First-principles data

Task: estimate the SevenNet-l3i5 (machine-learned potential) result for TlY3Mg2 [No. 164].
Answer: B_0 46 GPa

Task: estimate the HSE12s+SOC result for fergusonite lutetium niobate (+2% strain along the [010] axis, no transverse cell relaxation).
Answer: theoretical band-gap energy 5.61 eV

Task: estimate the PET-OMat-S (machine-learned potential) result for Li2AgNaRb4Te4 [No. 121].
Answer: B_0 18 GPa

Q: What does HSE06 give for Cu2Rh5 [No. 71] (uniaxial strain ∥ [001]: +1.2%)?
A: The theoretical band-gap energy is 0.00 eV.